{"compound": "Mg3Y3PtAgAl", "space_group": "P-6", "method": "DFT (PBEsol)", "calculated band gap [eV]": 0.00}